| Formula | Symmetry | Case | measured | Functional | Remark | Result |
|---|---|---|---|---|---|---|
| clean (001)-oriented monoclinic HfO2 surface | - | surface Hf atom (bonded to 6 O, and to O of the adsorbate; 1.2 Å below the adsorbate-free surface's top heavy atom) beside intact adsorbed HCOOH, adsorbate coverage of 0.95 per nm² | - | PBEsol ΔSCF on r²SCAN+rVV10 geometries | its lab check passed, but had no case like this; the surface is metastable, as it has a lower form; at best metastable, as a reacted form is lower; a bond of the surface opens; less sure for a transition metal in a compound | ΔBE(Hf 4f7/2) vs. the substrate peak 0.15 eV |
| a-In–Ga–Zn–O with cation ratio In:Ga:Zn = 1:2:1 | - | Ga atom (with a share of the trapped electrons; neighbours O at 1.84, 1.89 and 1.91 Å; nearest metal In at 2.85 Å; 1.7 Å from the defect) at an O vacancy (charge 0; the missing O was bonded to 1 In, 1 Ga and 1 Zn; nearest metals Ga at 1.7 Å, In at 1.8 Å, Zn at 1.9 Å, Ga at 3.7 Å and In at 4.0 Å) | - | LAK on r²SCAN geometries | such values missed their lab check; a learned potential made the glass | ⁷¹Ga quadrupolar coupling constant C_Q -15.0 MHz; EFG asymmetry parameter η 0.24 |
| baddeleyite (ZrO2) | - | substitutional Nb impurity at the Zr site, charge -1, spin 1, about C1 symmetry, nucleus: O with 3 Zr at 2.14 to 2.23 Å and 1 Nb at 2.23 Å, 2.23 Å from the atom with the most spin | - | DFT-HSE06 | - | principal component of A(¹⁷O) with the smallest absolute value 1.56 MHz; principal component of A(¹⁷O) with the second-largest magnitude -1.70 MHz; largest-magnitude principal value of the ¹⁷O hyperfine tensor 4.61 MHz; core spin-polarisation contribution to A_iso(¹⁷O) 1.06 MHz |
| aqueous Si(OSiH3)(NH2)2-NHSiH3 + H3PO4 + H3O⁺ reaction (Si–N cleavage, silicon oxynitride cluster model) | - | extra explicit H2O: 3, etchant: 1 mol/L, preassociated, mechanism: associative | - | r²SCAN-D4/SMD//B3LYP-D4 | this method missed its lab check | ΔG(isolated reactants → adduct IM6) at 25 °C -107.0 kJ mol⁻¹; Gibbs free energy of TS7 relative to separated reactants (Si–N cleavage, 25 °C) -71.7 kJ mol⁻¹; ΔG(separated reactants → product complex) at 25 °C -125.2 kJ mol⁻¹ |
| monoclinic As2Se3 | P2_1/c | substitutional Au impurity at the As site, 3-fold Se-coordinated 4e site, d_avg = 2.43 Å, each μ fixed at its elemental-phase value | - | DFT-HSE06 | not checked against measurements | defect formation enthalpy with the Fermi energy at midgap 1.31 eV; defect charge state q (E_F at midgap) -1 e; defect formation energy of the +2 charge state for E_F at the valence band edge 0.56 eV; defect formation energy of the -1 charge state for E_F at the valence band edge 2.33 eV; defect formation energy of the -2 charge state for E_F at the valence band edge 3.82 eV |
| gaseous Al(NEtMe2) | - | name: (ethyldimethylamine)aluminium | - | binary-encounter-Bethe (BEB) theory on G0W0 levels//ωB97X-D3(BJ) | not checked against measurements | ⟨σ_ion v⟩ for Maxwellian electrons at kT_e = 2 eV 5.9e-15 m³/s; ⟨σ_ion v⟩ for Maxwellian electrons at kT_e = 3 eV 1.9e-14 m³/s; ⟨σ_ion v⟩ for Maxwellian electrons at kT_e = 5 eV 6e-14 m³/s; ⟨σ_ion v⟩ for Maxwellian electrons at kT_e = 10 eV 1.9e-13 m³/s |
| H-Ge(111) surface with each top Ge atom singly terminated | - | etch step (*Ge)SiH2Cl + HCl(g) → *GeH + SiH2Cl2(g) (HCl breaking the last Si-Ge back bond), 1.25 nm² slab model | - | r²SCAN+rVV10 | this method missed its lab check on barriers | barrier height ΔE‡ above the adsorbed pre-reaction complex 1.40 eV; ΔE_TS vs. isolated reactants 1.19 eV; reverse barrier height measured from the adsorbed product state 1.92 eV |
| the reaction CHCHCCHCHCHCC* → CHCCHCHCHCC* + CH* on Rh(100) | - | - | - | rev-vdW-DF2 | this method missed its lab check | forward activation barrier from the adsorbed reactant 1.17 eV |
| α-cristobalite SiO2(101) slab bearing 4.9 single silanols (≡Si-OH) per square nanometer of surface | - | band of the bend of CH bonded to two C and Ru (mixed with the C-C stretch of CH bonded to two C and Ru; the 3rd highest in wavenumber of 5 such; 2 modes per cell) at the reacting site before the step O-Ru(C5H5)* + H2O → O-Ru(OH)* + CpH (earlier: RuCp2 binds at O-H and loses Cp as CpH), A_cell = 1.6 nm² | - | rev-vdW-DF2 | not checked against measurements | IR band intensity per simulation cell (electric field along the surface normal) 38 km/mol |
| H-Si(110) surface with each top Si atom singly terminated | - | etch step (*Si)(*SiH)2Si• + FNO(g) → (*Si)(*SiH)2SiF + NO(g) (the dangling bond taking F from FNO), 1.25 nm² slab model | - | r²SCAN+rVV10 | other bonds change too | Si-F distance at the transition state (a bond that the reaction forms) 2.45 Å; scissile F–N bond length in the transition structure 1.73 angstrom |
| BAs | F-43m | fully relaxed (110)[1-10] shear deformation | - | DFT-PBEsol | - | shear stress (true) at 21% applied shear strain 17.5 GPa; shear stress (true) at 24.5% applied shear strain 18.9 GPa; shear stress (true) at 28% applied shear strain 20.0 GPa; shear stress (true) at 31.5% applied shear strain 20.9 GPa; shear stress (true) at 35% applied shear strain 21.4 GPa; shear stress (true) at 38.5% applied shear strain 21.9 GPa |
| zinc-blende GaAs | - | interstitial Ti atom, net charge: +1, unpaired electrons: 3, free-carrier scattering omitted | - | HSE06 (partly with r²SCAN force constants) + T-matrix and Boltzmann transport | the same calculation in r2SCAN missed its lab check on dopants that give free carriers; the defect's scattering is probably a little low; leaves out scattering by the defect's spin or reorientation | defect concentration for a 10% reduction in lattice thermal conductivity at room temperature 1.7e+19 cm^-3; defect concentration for a 50% reduction in lattice thermal conductivity at room temperature 2.7e+20 cm^-3 |
| Cu substituting for Ga near the a-Al2O3/a-InGa3Zn2O8 interface | - | 0.4 Å deep in the a-InGa3Zn2O8 layer measured from interface 1, bonded to 4 O | - | DFT-HSE06 | one site in one model; a metastable level; includes a wider rearrangement of the stack; not converged with the cell's size; its depth differs with its charge; includes rebonding | ε_vert(+2→+1) − E_VBM(a-InGa3Zn2O8) 3.53 eV; E_relax after vertical transition (+2 → +1) 1.82 eV; ΔQ = (Σ m_i ΔR_i²)^½ between charge states +2 and +1 22.5 amu^½ Å |
| substitutional Si on the Hf site in amorphous Hf41Si11N48 | - | arithmetic mean over sites | - | RPBE on r²SCAN geometries | not checked against measurements; a learned potential made the glass; some hops don't start from their lowest state; only 2 sites gave a value; sites were chosen for an easy hop of the host's atom | attractive interaction energy with a neighbouring Hf vacancy (negative if repulsive) -0.08 eV; activation energy of the vacancy hop relative to that of Hf itself (difference in barriers minus vacancy binding) -0.75 eV |
| BN | F-43m | substitutional Fe impurity at the B site, net charge: -2, unpaired electrons: 3, free-carrier scattering omitted | - | r²SCAN + T-matrix and Boltzmann transport | this method missed its lab check on dopants that give free carriers; the defect's scattering is probably a little low; leaves out scattering by the defect's spin or reorientation | defect concentration for a 10% reduction in lattice thermal conductivity at room temperature 3.4e+18 cm^-3; defect concentration for a 50% reduction in lattice thermal conductivity at room temperature 5.6e+19 cm^-3 |
| Ru(0001), with a quarter layer of O in hcp hollows (2×2) | - | band of the C-C stretch of CH bonded to two C and Ru (mixed with the bend of CH bonded to two C and Ru; the highest in wavenumber of 3 such; 3 modes per cell) at the reacting site after the step RuCp2 → C10H9Ru* + H* (RuCp2 dissociates at a C-H bond of a ring), 1.0 nm² cell | - | DFT-PBEsol | not checked against measurements; the product may have lower forms | IR band intensity per simulation cell (electric field along the surface normal) 0.1 km/mol |
| sapphire (Al2O3) | - | substitutional La impurity at the Al site complexed with an O vacancy defect, spin-polarized, total moment 1 μB at charge state +3 and 0 μB at charge state +2 | - | HISS | such values missed their lab check | vertical emission energy for radiative capture of an electron by the defect in charge state +3 6.94 eV; vertical optical transition energy for hole ionization at q = +3 2.50 eV |
| Cu2Al3 | P-3m1 | C at a vacancy of Cu near Cu on Al's site, replacing one 1a Al atom | - | DFT-r2SCAN | not checked against measurements; may depend on the cell's size | E_f − E_f(C_i–V_Al), with V_Al on the 1a site -1.76 eV |
| Pt | Fm-3m | (354) surface, miscut from (111), without reconstruction | Pt (Fm-3m): mean surface energy = 2.28 J/m² (at the melting point) | RPBE on rescaled PBEsol geometries | not checked against measurements | E_surf 1.39 J/m2 |
| HfZrO4 | Pc | substitutional La impurity at the Zr site complexed with a substitutional Y impurity at the Hf site, polar orthorhombic phase, Hf and Zr in alternate (001) planes, charge 0, atom: O with 1 Hf at 2.06 Å, 1 Zr at 2.15 Å, 1 La at 2.27 Å and 1 Y at 2.29 Å, 2.3 Å from the defect | - | r²SCAN ΔSCF | such values missed their lab check | ΔE_B(O 1s) relative to the same site in the perfect lattice -0.38 eV; O 1s core-level binding energy shift relative to the average over O sites in the perfect crystal -0.16 eV; O 1s BE shift due to initial-state effects, relative to the same lattice site in the pristine bulk -0.43 eV; screening contribution to the O 1s binding-energy shift with respect to the corresponding site in the pristine crystal 0.05 eV |
| atomic N adsorbed on Al/Co-terminated CoAl(110) precovered with 14.3 O per nm² | - | 0.91 nm² cell | - | rev-vdW-DF2 | the surface itself rearranges; the layer rearranges into a lower form than its reference; an adsorbed state may be short-lived; may include a further rebuilding of the surface; the layer is metastable | shortest N-Co distance (adsorbate N, surface Co) 1.79 angstrom; shortest N-Al distance (adsorbate N, surface Al) 2.01 angstrom |
| SiH3SiHSiH3 adsorbed on Si-terminated Mo3Si(110) precovered with 7.4 Br per nm² | - | 1.35 nm² cell | - | rev-vdW-DF2 | this method missed its lab check on clean surfaces; the layer rearranges into a higher form than its reference, and a lower one may exist | formation energy (reference species: SiH4(g), H2(g)) 0.57 eV |
| a-In–Ga–Zn–O with cation ratio In:Ga:Zn = 10:1:1 | - | In atom (bonded to 5 O; to 6 O without the defect; 3.01 Å from the defect) at interstitial H (charge -1; as a hydroxyl; nearest metals In at 2.5 Å, In at 2.6 Å, In at 2.7 Å, In at 2.7 Å and In at 3.0 Å) | - | HSE06 on r²SCAN geometries | such values missed their lab check, which had only other elements; a learned potential made the glass; it may ionize in a larger cell; metals trap two of the electrons, and in HSE06 such forms are almost never as stable as charge +1; includes a lasting rearrangement of the glass | quadrupole coupling constant C_Q of ¹¹⁵In -95 MHz |
| hexagonal La2O3 | P-3m1 | substitutional Cr impurity at the La site, spin-polarized, total moment 1 μB at charge state +4 and 0 μB at charge state +3 | - | DD-r²SCAN | an unsure charge correction | ΔQ in the one-dimensional configuration coordinate diagram (+4/+3) 3.55 amu^½ Å; largest atomic displacement between the +4 and +3 charge states 0.25 angstrom |